Calculated properties

Calculations on SiH₃CH₃(a) → CH₃(a) + SiH₃(a) on Si-terminated NiSi₂(111) with 1.7 adsorbed PF₃ per nm² (A = 1.15 nm²) with rev-vdW-DF2 (remark: this method missed its lab check on clean surfaces' barriers) yield an activation barrier from the adsorbed reactant of 1.57 eV and an energy of the transition state relative to the gas-phase reactant of 1.24 eV.